First-principles data

r²SCAN+rVV10 run on Bi2O4F (space group C2/c) finished: volume per atom = 14 A^3/atom
r²SCAN run on half-Heusler SnPtHf finished: shear modulus = 74 GPa, elastic modulus = 190 GPa
r²SCAN run on Ni5LaGe2 (space group Immm) finished: volume per atom = 15 A^3/atom
r²SCAN run on Mg17Cd22Sb5N6 (space group P4/mmm), wavelength: 800, thickness: 10 finished: smallest eigenvalue of the plasma frequency tensor = 0.12 eV, ratio of the two largest principal plasma energies (smaller/larger) = 1, reflectance at 800 nm = 88 %, Q_LSP (−ε′/ε″) at 800 nm = 2.59, L* = 80, a* = 8
HSE06 run on AgNiCoO4 (space group Pbcm) finished: calculated minimum direct band gap = 1.95 eV
HSE06 run on Ti2TeO6 (space group Pbcn) finished: calculated minimum direct band gap = 3.62 eV, calculated band-gap energy (incl. SOC) = 3.54 eV, crystal density = 5.03 g cm⁻³, ΔE vs. competing phases = 79 meV per atom
r²SCAN, intrinsic part, bands filled at 300 K run on HfTa11C6 (space group P31m) finished: r2SCAN SHC = -1224 ħ/e S/cm
r²SCAN with the gap of HSE06, with independent particles run on half-Heusler SnPdTi finished: film extinction coefficient at 365 nm = 2.49, n_film(365 nm) = 2.93
r²SCAN run on rock-salt InSe (space group Fm-3m) finished: current spin polarization (I_maj − I_min)/(I_maj + I_min) = 0.00 %, minimum plasma energy ħω_p over all directions = 6.53 eV, largest principal plasma frequency = 6.53 eV, resistivity × mean free path (ρλ) = 10.9 10⁻¹⁶ Ω m², ρλ along the best axis = 10.9 10⁻¹⁶ Ω m², ρ × λ (worst-case axis) = 10.9 10⁻¹⁶ Ω m²
r²SCAN+DMFT at 600 K with no U on the anions, paramagnetic, from the conductivity under 0.5 eV run on NbSc2N3 (space group I4/mmm), double counting: following, bands: r2scan, kelvin: 600, wavelength: 633 finished: plasma energy from the DMFT conductivity integrated up to 0.5 eV = 5.77 eV
r²SCAN run on ZrPbO3 (space group Imma) finished: bulk elastic modulus = 162 GPa [experimental value: ZrPbO3 (Pbam): bulk modulus = 102 GPa]
r²SCAN run on BaRu3Ge2 (space group P6/mmm), (10-10) surface finished: surface energy per unit area = 1.6 J/m^2
r²SCAN run on AlCaSiO4F (space group C2/c) finished: shear modulus = 83 GPa, elastic modulus = 207 GPa
r²SCAN run on SnKS2 (space group P6_3/mmc), wavelength: 633, thickness: 10 finished: smallest eigenvalue of the plasma frequency tensor = 1.24 eV, ratio of the two largest principal plasma energies (smaller/larger) = 1, spectral width of the transparent region above the lowest plasmon frequency = 0.94 eV, reflectance at 633 nm = 19 %, Q_LSP (−ε′/ε″) at 633 nm = 0.00, L* = 56
r²SCAN run on (001) GaCuSi2P4 surface (space group I-4) (remark: may be polar) finished: surface energy per unit area = 1.2 J/m^2
HSE06 run on La6B6O18 (space group Pm) finished: calculated band gap Eg = 6.3 eV